Simulation summary

| Crystal | Symmetry | System | Functional | Result |
|---|---|---|---|---|
| Li2CaCl2Br2 | Cmmm | - | PBEsol | average electron effective mass 0.64 m_0 |
| Ga6N2P3As | P3m1 | +1% biaxial strain parallel to (0001) | HSE06 | density of electronic states g(E) within roughly 0.4 eV on either side of the Fermi level 0.033 states/eV per atom; strain-induced change in total energy 2.258 meV atom⁻¹; ⟨σ∥⟩ (tension positive) 2.041 GPa |